[PBEsol on HSE06 geometries] diamond cubic Si (space group Fd-3m), S on Si's site next to Sn on Si's site, charge +1, spin 1/2, about C3v symmetry, nucleus: Si with 3 Si at 2.34 to 2.35 Å and 1 S at 2.41 Å, with the most spin, mean of 3 alike (remark: probably depends on the cell's size): Voronoi spin population of the atom = 0.097 electrons
[PBEsol ΔSCF on HSE06 geometries] amorphous SiO2 on an amorphous InGaZnO4 substrate (structural model 2), O atom (bonded to 1 H at 0.97 Å, 1 Si at 1.69 Å and 1 In at 2.25 Å; bonded to the added H; 0.8 Å into the amorphous SiO2 from the interface) at N on O's site with added H (charge +5; spin moment 1 μB; 0.9 Å into the amorphous InGaZnO4 from the interface) in a stack (remark: atoms' shifts narrowly missed their lab check; one small model of the interface; includes a wider rearrangement of the stack; an unsure alignment; atoms move off their sites; includes this model's interface dipole): initial-state component of the O 1s binding-energy shift, referenced to the average peak position inside the pristine a-InGaZnO4 = 2.21 eV, O 1s binding energy shift arising from final-state effects, relative to the average line inside the amorphous InGaZnO4 in the absence of the defect = 1.56 eV
[optB88-vdW//rev-vdW-DF2] CH2 adsorbed on Mo(110) in the presence of 1.7 preadsorbed ethylbenzene molecules per nm², 1.75 nm² cell, PhEt: ethylbenzene (remark: the same calculation in rev-vdW-DF2 missed its lab check on clean surfaces; the search may have missed a lower arrangement of the layer; the clean surface's cell may differ in width): change in adsorbate binding energy from the clean surface (positive = weakened, negative = strengthened) = -0.01 eV
[GGA-PBEsol] Ni adatom on Ni/Si-terminated δ-Ni2Si(101), bulk-truncated surface, most stable termination (remark: not checked against measurements; uses lower magnetic states in which it wasn't relaxed): effective formation energy for the stoichiometric composition of the bulk at 300 °C, relative to that bulk = 0.64 eV
[PBEsol on r²SCAN geometries] Y substituted at the W position in non-crystalline W36Si14N50, site-averaged (remark: not checked against measurements; a learned potential made the glass; only 1 site gave a value; sites were chosen for an easy hop of the host's atom): dopant–vacancy pair binding energy, adjacent W vacancy, positive if attractive = 1.20 eV, excess activation energy of vacancy-mediated hopping over W's own (hop barrier difference less vacancy binding) = -0.84 eV
[rev-vdW-DF2 on r²SCAN+rVV10 geometries] TiSi2O6 with an amorphous structure, one Kr atom, at one cell's bottleneck, in a ring of 1 Ti, 7 Si and 8 O atoms, centred 1.77 Å from the nearest atom of the undisturbed glass, closest contact Kr to O 2.76 Å (remark: not checked against measurements; a learned potential made the glass): permeation energy barrier ΔE_perm (top of the easiest pathway through the glass, with the free gas as zero) = 1.95 eV, percolation barrier for diffusion through the glass, measured from the deepest site = 2.26 eV
[binary-encounter-Bethe (BEB) theory on G0W0 levels//ωB97X-D3(BJ)] gaseous RuO(OH), name: hydroxooxoruthenium (remark: not checked against measurements; a ground state's spin is unsure): Maxwellian-averaged ionization rate coefficient at an electron temperature of 2 eV = 4.2e-16 m³/s, Maxwellian-averaged ionization rate coefficient at an electron temperature of 3 eV = 2.7e-15 m³/s, Maxwellian-averaged ionization rate coefficient at an electron temperature of 5 eV = 1.5e-14 m³/s, Maxwellian-averaged ionization rate coefficient at an electron temperature of 10 eV = 7e-14 m³/s
[r²SCAN] a Si dangling bond (backed by three O) near the interface of SiO2 on the polar faces of 4H-SiC, 4.6 Å into the amorphous SiO2 from interface 1, the Si face, (0001), of 4H-SiC against SiO2, total charge +1, reaction: Si-H → bare Si + H on a nearby anion (remark: one path at one site in one model; the products have a lower arrangement; only H's modes are counted; the same calculation in HSE06 missed its lab check): ΔZPE of the forward barrier for H = -0.111 eV, zero-point energy contribution to the forward reaction barrier for deuterium = -0.078 eV, ZPE correction to the reverse activation energy (H) = -0.162 eV, zero-point energy correction to the reverse barrier for deuterium = -0.115 eV, ΔE_ZPE (reaction, H) = 0.051 eV, difference in zero-point energy between products and reactants, with deuterium = 0.036 eV
[r²SCAN with half a core hole] indium zinc oxide (amorphous, 1 In per 5 Zn), O atom (neighbours Zn at 1.84 Å (which has 3 O), Zn at 1.96 Å (4 O), Zn at 1.99 Å (3 O), Zn at 2.03 Å (4 O); 1.88 Å from the defect) at an O vacancy (charge 0; the missing O was bonded to 1 In and 4 Zn; nearest metals Zn at 1.7 Å, Zn at 1.7 Å, In at 2.3 Å, Zn at 2.3 Å and Zn at 2.4 Å), spectrum broadened by 1 eV, photon energies calibrated using the experimental ZnO peak (remark: not checked against measurements; a learned potential made the glass; it may ionize in a larger cell): absolute height of the 1st of 4 peaks in the oxygen K-edge absorption spectrum = 0.52 Mb, O K-edge XAS peak cross-section (peak 2 of 4) = 0.84 Mb, peak absorption cross section σ_peak at the oxygen K edge (3rd peak out of 4) = 1.13 Mb, O K-edge NEXAFS peak height (absolute cross section, 4th of 4 peaks) = 0.57 Mb
[HSE06 on r²SCAN geometries] amorphous oxide with a metal composition of In:Ga:Zn = 1:2:1, Ga atom (with a share of the trapped electrons; neighbours O at 1.91, 1.91 and 1.95 Å; nearest metal Ga at 2.48 Å; 1.52 Å from the defect) at an O vacancy (charge 0; the missing O was bonded to 1 In and 2 Ga; nearest metals Ga at 1.5 Å, Ga at 1.8 Å, In at 2.9 Å, In at 2.9 Å and Zn at 3.2 Å) (remark: such values missed their lab check; a learned potential made the glass): ⁷¹Ga NMR quadrupolar coupling parameter C_Q = -25.3 MHz, EFG asymmetry parameter η = 0.59
[r²SCAN] indium zinc oxide (amorphous, 1 In per 3 Zn), Zn atom (bonded to 4 O; 2.41 Å from the defect) at an O vacancy with one H 3.7 Å away (charge -1; as H on metal; the missing O was bonded to 4 Zn; the metals nearest to the vacant site are Zn at 1.3 Å, Zn at 1.7 Å, Zn at 1.7 Å, Zn at 2.8 Å and In at 3.3 Å) (remark: such values missed their lab check; a learned potential made the glass; it may ionize in a larger cell; metals trap two of the electrons, and in HSE06 such forms are almost never as stable as charge +1; includes a lasting rearrangement of the glass): QCC C_Q for Zn-67 = 31.0 MHz, EFG asymmetry parameter η = 0.27
[CCSD(T) with measured sublimation enthalpies and rev-vdW-DF2's formation energy of the solid] reaction NbCp(CO)4(g) + 10/3 SiH2I2(g) → NbSi2(s) + 5/3 CH3CCH(g) + 4/3 SiI2(g) + 4 CO(g) + 1/2 H2(g) + 4 HI(g): heat of reaction at 298 K (ΔH) = 6.50 eV
[HSE] an O vacancy near the interface of Si2N2O on Si(001), 2.3 Å into the amorphous Si2N2O from interface 1, at a site bonded to 2 Si (remark: one site in one model): total spin magnetisation in charge state 0 = 0.00 μ_B, nearest Si–Si spacing across the vacancy for q = 0 = 2.48 Å
[ωB97X-D3(BJ)] addition MoO2Br2(g) + HBr(g) → MoO(OH)Br3(g): distance in the product between the formerly bonded H and Br atoms = 2.76 Å, H–Br Mayer bond order in the product (broken bond) = 0.00, newly formed Mo–Br bond distance in the product = 2.50 Å, Mayer bond order of the new Mo-Br bond in the product = 0.96, newly formed H–O bond distance in the product = 0.97 Å, Mayer bond order of the new H-O bond in the product = 0.93
[optB88-vdW//rev-vdW-DF2] surface reaction Ta(CH3OH)(CH3O)2N* → Ta(CH3O)2N* + CH3OH* on the N termination of ε-phase TaN(10-11) (remark: this method puts whole depositions too far uphill): reaction energy with each species adsorbed separately = -0.64 eV
[ωB97M-V/SMD//B3LYP-D4 with no outer waters] reaction [In(C6H4O2)2(H2O)2]⁻(aq) + C6H4O2²⁻(aq) ⇌ [In(C6H4O2)3]³⁻(aq) + 2 H2O, ligand, in any protonation state: catecholate (remark: this method missed its lab check; the method's mean absolute error on like measurements is 9.3 log units): log K for binding at 25 °C = 20.2, standard Gibbs free energy of reaction at 25 °C = -115.5 kJ mol⁻¹
[HSE06 on r²SCAN geometries] amorphous oxide with a metal composition of In:Ga:Zn = 3:1:1, In atom (bonded to 5 O at 2.06 to 2.22 Å), defect-free, melt-quenched sample 7 (remark: such values missed their lab check, which had only other elements; a learned potential made the glass): indium-115 quadrupolar coupling C_Q = 305 MHz
[harmonic transition-state theory on r²SCAN+rVV10//rev-vdW-DF2] the reaction SiH2I2* → SiHI2* + H* on Co/Si-terminated CoSi(100) precovered with 3.4 CH2CHCH2 per nm², 1.17 nm² cell (remark: the same calculation in rev-vdW-DF2 missed its lab check on clean surfaces' barriers; the layer rearranges into a higher form than its reference, and a lower one may exist; it may split as it lands; the slab's lower magnetic state isn't used): log10 of the forward rate constant in s⁻¹ at 200 °C = 12.5, log10 of the forward rate constant in s⁻¹ at 300 °C = 12.7, log10 of the forward rate constant in s⁻¹ at 400 °C = 12.8
[r²SCAN] HfN (space group Fm-3m), free-standing 1.28 nm diameter [110] nanowire, 36 atoms per repeat, as Hf18N18 (remark: this method missed its lab check on elements' work functions; magnetic here, unlike the bulk, perhaps spuriously): Φ = 3.66 eV
[HSE] polar orthorhombic Hf0.5Zr0.5O2 (space group Pca2_1) with 9.38% of the cations replaced by Sc and 9.38% by V, fully relaxed (zero stress), one Hf13Zr13Sc3V3O64 SQS realization, single ferroelectric domain, Voigt axes 1 ∥ long lattice vector and 3 ∥ P counted from fluorite (remark: not checked against measurements; uncertain, as one strain is very soft): piezoelectric coefficient d31 = -4.2 pm/V, piezoelectric coefficient d32 = -1.1 pm/V, piezoelectric coefficient d15 = -18.0 pm/V, piezoelectric coefficient d24 = -3.6 pm/V
[transition-state theory on r²SCAN+rVV10] Ni adatom on Ag(110) (remark: this method missed its lab check on barriers; the adatom is metastable, as it's lower once it enters or rearranges the surface): surface-diffusion hop rate per path, lowest-barrier direction, 25 °C = 3.3e+07 s⁻¹, surface-diffusion hop rate per path, lowest-barrier direction, 100 °C = 3.1e+08 s⁻¹, surface-diffusion hop rate per path, lowest-barrier direction, 250 °C = 4.1e+09 s⁻¹, surface-diffusion hop rate per path, lowest-barrier direction, 400 °C = 1.7e+10 s⁻¹
[RPBE//rev-vdW-DF2] reaction Ru(cymene)(chd)* → Ru(cyclo[CH2CHCHCHCHCH])(cymene)* + H* on Ru(0001) precovered with 5.0 O per nm², 1.59 nm² cell, chd: 1,3-cyclohexadiene, cymene: p-cymene (remark: any barrier to entering the layer is left out): apparent activation energy relative to the gas-phase reactant = 1.65 eV
[one-shot HSE06 on r²SCAN+rVV10 orbitals and geometries] polar o-phase (Pca21) Hf0.5Zr0.5O2 (100) film with 6 layers of metal ions and vacuum on both sides, polar axis along c, Hf and Zr occupying alternate planes, 1×2 surface supercell, bare, 1 Ca dopant(s) on Hf sites + 1 O vacancy per 51 Å², dopants in the central layers of the film (remark: not checked against measurements; the doped film is only metastable; the k-mesh can miss a band edge): ionisation potential at the surface with the higher vacuum level before doping = 8.31 eV, ionization energy of the face with the lower pre-doping vacuum level = 8.33 eV, electron affinity at the face with the higher vacuum level before doping = 3.00 eV, E_A at the face with the lower vacuum level prior to doping = 3.02 eV, computed energy gap (counting any surface states) = 5.3 eV
[transition-state theory on RPBE//r²SCAN+rVV10] (101) face of α-cristobalite (SiO2) bearing 4.9 single silanols (≡Si–OH) per square nanometre, reaction O-SiHCl2* + OH → O-SiCl2* + H2O (hydrogen abstraction by a radical; following O-H* + SiHCl3 → O-SiHCl2* + HCl; the grafted Si is bonded to one O of the surface), simulation cell of area 1.63 nm² (remark: not checked against measurements; a higher saddle may lie on the way; depends by tenths of an eV on whether the radical is hydrogen-bonded; depends on whether the radical takes a hydrogen bond; the saddle covers only a later part of the step): log₁₀ k from the initial state at 100 °C, with k in s⁻¹ = -2.1, log₁₀ k from the initial state at 200 °C, with k in s⁻¹ = 0.9, log₁₀ k from the initial state at 300 °C, with k in s⁻¹ = 2.8, log₁₀ k from the initial state at 400 °C, with k in s⁻¹ = 4.1
[RPBE//r²SCAN+rVV10] hydroxyl-covered α-phase Al2O3(1-102), terminal OH 4.1 nm⁻², bridging OH 4.1 nm⁻², etch step *Al + *OH + HF(g) + H2O(g) → *Al-F + H2O(g) + H2O(g) (HF turning OH into H2O, with H2O as the proton's relay), in-plane cell area of 1.22 nm² (remark: not checked against measurements; a higher saddle may lie on the way; the barrier may be largely the molecule's release from another site; the saddle covers only a later part of the step; the saddle covers only part of the step): transition-state energy relative to the adsorbed products = 1.95 eV
[r²SCAN+rVV10] carbon (space group No. 194), (11-20)-oriented surface, graphitic structure, 16.0 Å slab, relaxed in the 1×1 cell, cut between atomic planes 1.23 Å apart, for the C atom 2.09 Å below the outermost atom (remark: may depend on the slab's thickness; the clean faces are a reconstruction, which may need heat to form): atomic displacement along the outward surface normal from the bulk-truncated position = 0.01 Å, displacement parallel to the surface from the ideal bulk site = 0.25 Å, Bader effective charge Q = 0.02 e, nearest-neighbor C-C distance = 1.398 Å
[rev-vdW-DF2//r²SCAN+rVV10] Cl/Ir(100) with 13.6 Cl atoms nm⁻² adsorbed on the originally clean surface, reaction HCl(g) → Cl(surface) + 1/2 H2(g), cell area 1.18 nm² (remark: r2SCAN+rVV10 missed its lab check; a rebuilt layer, which a real surface needn't reach): average ΔE of reaction over the coverage range from zero to the present coverage = -0.52 eV
[PBEsol ΔSCF on r²SCAN+rVV10 geometries] clean (110) surface of tantalum, surface Ta atom (bonded to H and 10 Ta, and to C and Ga of the adsorbate; 0.1 Å above the adsorbate-free surface's top heavy atom) beside reacted GaMe3 (split into CH3Ga (on Ta) and 2 × CH3 (on Ta)), 0.81 nm⁻² coverage (remark: its lab check passed, but had no case like this; other products may be lower): E_B(Ta 4f7/2) (E_F = 0, calibrated to one experimental line) = 21.94 eV, Ta 4f7/2 binding energy shift relative to the substrate peak = 0.38 eV
[ωB97X-D3(BJ)] the gas-phase protolysis ZrCl4 + CH3CH2OH → Zr(CH3CH2O)Cl3 + HCl: length of the first reactant's zirconium–chlorine bond undergoing reaction = 2.31 Å, Mayer bond index for the Zr-Cl bond that reacts in the first reactant = 1.12, Hirshfeld charge of Zr in the first reactant = 0.63 e, d(H–O) of the reacting bond in the second reactant = 0.96 Å, H–O Mayer bond order in the second reactant (reacting bond) = 0.98
[r²SCAN+rVV10] one N atom on free-standing monolayer 1H-MoS2 with O in place of one S of the upper face, site it lands in, approaching from the top: frozen-sheet ν̃_harm of the highest guest mode = 840 1/cm, 2nd highest harmonic vibrational frequency of the guest (sheet fixed) = 196 1/cm, 3rd highest harmonic vibrational frequency of the guest (sheet fixed) = 142 1/cm
[optB88-vdW on rev-vdW-DF2 geometries] bare RuAl(110), ordered monolayer of the amine C8H19N (R-NH2 → RNH2*, R = octyl), 3.19 molecules per nm², 2 per cell (remark: this kind of calculation missed its lab check; r2SCAN+rVV10's magnetism here may be an artefact; such changes were mostly too negative; noisy by about 0.05 eV): work function shift relative to the uncoated surface = -2.30 eV
[r²SCAN+rVV10] shorted Al0.75Y0.25N thin-film capacitor (wurtzite structure, (0001) orientation) with ZrB2(0001) electrodes terminated by zirconium, t = 8 cation planes, ordered alloy with the scarcer cation in zigzag chains, ZrB2 (AlB2 structure) with in-plane lattice set to the film's, abrupt interfaces, single ferroelectric domain, plane index counted from the interface P is directed away from (remark: not checked against measurements; the electrode is strained by up to 5.6%): out-of-plane polar offset Δz(cation–anion) at cation plane 7 = 0.63 Å, out-of-plane polar offset Δz(cation–anion) at cation plane 8 = 0.61 Å